r²SCAN+SOC predicts that Al3Nb2Rh in #194 has a D(E) averaged from about 0.4 eV below to about 0.4 eV above EF of 0.565 states/eV per atom.